Ti₂Nb₂CN₃ [I4/mmm, no. 139], O(N) center (next to 2 Nb and 4 Ti), 1 in 12; SevenNet-l3i5 (machine-learned potential); substitution energy E_sub -1.36 eV